r2SCAN+rVV10 predicts that a sheet of rucklidgeite (PbBi2Te4) (R-3m) (1 layer) has an ionisation energy of 5.60 eV.
PBE+D3(BJ) gives a sheet of ZrVS2Se2 (Pm) (2 layers) an electronic density of states near the Fermi level (within about 0.2 eV) of 0.483 states/eV per atom, a spin polarization P close to the Fermi level of 78.29 % and a maximum spin magnetic moment on a single atom of 1.125 μ_B.
DFT-PBEsol predicts that the (110) surface of WMoN (Imma, No. 74) (7.4 Å thin film) has an average nearest-neighbor distance of 2.018 Å, a vertical distance between the film's topmost and bottommost nuclei of 6.368 Å and a smallest interatomic separation of 1.897 Å.
In experiments on Al4SiO8 (mullite, Pbam), the band gap is 7.7 eV (single crystal, 2:1-mullite). RPBE gives Al4SiO8 (C2/m, No. 12) a calculated band gap of 4.68 eV.